| crystal | symmetry | theory | bulk modulus B [GPa] |
|---|---|---|---|
| ordered Si0.5Ge0.5 | P6_3/mmc | DFT-r2SCAN | 81 |
| In2GaAlP4 | Pmm2 | DFT-PBE | 69 |
| Zn3SeTe2 | P6_3mc | Stillinger-Weber (force field) | 69 |
| ordered NbAs0.25P0.75 | C2 | PET-OMat-S (machine-learned potential) | 178 |